Computed values

Crystal; Symmetry; Case; Functional; Unit-cell edge length a [Å]; Unit-cell edge length c [Å]; Mass density [g cm⁻³]; Average distance from each atom to its closest neighbor [Å]; Shortest N–neighbor distance in the first coordination shell [Å]; Distance from N to its farthest first-shell neighbor [Å]
ScInN2; P3m1, No. 156; +0.75% biaxial strain in the (0001) plane; DFT-PBEsol; 3.562; 5.403; 5.252; 2.114; 2.095; 2.182